Relaxed structures from a DFT study of the reaction SiH2(g) → SiH2* (addition to dangling bonds; the Si atom bridges the two sites) at the two atoms of one dimer (bare Si and bare Si) on otherwise H-covered 3C-SiC(001)-2×1

They can include metastable forms and reference structures, such as a clean host or a free molecule. Learned potentials proposed many of the starting structures, and made any amorphous part.

A slab (C48H32Si65), relaxed in r2SCAN+rVV10 with the first 48 atoms held:
145
Lattice="12.311 0 0 0 12.311 0 0 0 25" pbc="T T F"
H 1.539 1.739 6
H 4.617 1.739 6
H 7.694 1.739 6
H 10.772 1.739 6
H 1.539 4.416 6
H 4.617 4.416 6
H 7.694 4.416 6
H 10.772 4.416 6
H 1.539 7.895 6
H 4.617 7.895 6
H 7.694 7.895 6
H 10.772 7.895 6
H 1.539 10.572 6
H 4.617 10.572 6
H 7.694 10.572 6
H 10.772 10.572 6
Si 1.539 1.21 7.393
Si 4.617 1.21 7.393
Si 7.694 1.21 7.393
Si 10.772 1.21 7.393
Si 1.539 4.946 7.393
Si 4.617 4.946 7.393
Si 7.694 4.946 7.393
Si 10.772 4.946 7.393
Si 1.539 7.365 7.393
Si 4.617 7.365 7.393
Si 7.694 7.365 7.393
Si 10.772 7.365 7.393
Si 1.539 11.101 7.393
Si 4.617 11.101 7.393
Si 7.694 11.101 7.393
Si 10.772 11.101 7.393
C 0 1.539 8.399
C 3.078 1.539 8.399
C 6.156 1.539 8.399
C 9.233 1.539 8.399
C 0 4.617 8.399
C 3.078 4.617 8.399
C 6.156 4.617 8.399
C 9.233 4.617 8.399
C 0 7.694 8.399
C 3.078 7.694 8.399
C 6.156 7.694 8.399
C 9.233 7.694 8.399
C 0 10.772 8.399
C 3.078 10.772 8.399
C 6.156 10.772 8.399
C 9.233 10.772 8.399
Si 3.09 0 9.526
Si 6.144 0 9.525
Si 9.245 0 9.525
Si 12.299 0 9.526
Si 3.089 3.077 9.455
Si 6.147 3.078 9.456
Si 9.242 3.078 9.456
Si 12.3 3.077 9.455
Si 3.091 6.155 9.527
Si 6.146 6.156 9.531
Si 9.243 6.156 9.531
Si 12.298 6.155 9.527
Si 3.089 9.234 9.455
Si 6.147 9.233 9.456
Si 9.242 9.233 9.456
Si 12.3 9.234 9.455
C 1.539 3.078 10.534
C 7.694 3.081 10.533
C 1.539 9.233 10.534
C 7.694 9.23 10.533
C 1.539 0 10.575
C 4.616 0 10.626
C 7.694 0 10.572
C 10.772 0 10.626
C 4.615 3.075 10.584
C 10.773 3.075 10.584
C 1.539 6.155 10.575
C 4.617 6.155 10.634
C 7.694 6.156 10.587
C 10.771 6.155 10.634
C 4.615 9.236 10.584
C 10.773 9.236 10.584
Si 1.539 1.552 11.623
Si 7.694 1.554 11.617
Si 1.539 4.605 11.623
Si 7.694 4.611 11.642
Si 1.539 7.706 11.623
Si 7.694 7.701 11.642
Si 1.539 10.759 11.623
Si 7.694 10.757 11.617
Si 4.617 1.55 11.716
Si 10.772 1.55 11.716
Si 4.608 4.595 11.715
Si 10.781 4.595 11.715
Si 4.608 7.716 11.716
Si 10.781 7.716 11.715
Si 4.617 10.761 11.716
Si 10.772 10.761 11.716
C 0.019 1.545 12.76
C 3.058 1.545 12.759
C 6.177 1.541 12.755
C 9.212 1.541 12.756
C 0.024 4.611 12.761
C 3.054 4.61 12.762
C 6.166 4.579 12.76
C 9.223 4.579 12.76
C 0.024 7.7 12.762
C 3.054 7.7 12.761
C 6.166 7.731 12.76
C 9.223 7.732 12.76
C 0.019 10.766 12.759
C 3.058 10.766 12.759
C 6.177 10.77 12.755
C 9.212 10.77 12.755
Si 6.432 6.155 13.744
Si 8.957 6.156 13.744
Si 0.348 0 13.789
Si 2.73 0 13.789
Si 6.504 0 13.785
Si 8.884 0 13.785
Si 0.349 3.077 13.806
Si 2.729 3.077 13.806
Si 6.501 3.06 13.813
Si 8.888 3.06 13.813
Si 0.338 6.156 13.796
Si 2.74 6.155 13.796
Si 0.349 9.234 13.806
Si 2.729 9.234 13.806
Si 6.501 9.251 13.813
Si 8.888 9.251 13.813
H 3.438 0 15.095
H 5.793 -0.001 15.089
H 9.596 0 15.089
H 11.951 0 15.094
H 3.446 3.079 15.106
H 5.781 3.061 15.112
H 9.608 3.06 15.112
H 11.942 3.079 15.106
H 3.484 6.155 15.085
H 11.904 6.156 15.085
H 3.446 9.232 15.106
H 11.942 9.232 15.106
H 5.781 9.251 15.112
H 9.608 9.251 15.112
Si 7.695 6.155 15.662
H 7.696 4.914 16.473
H 7.695 7.397 16.472
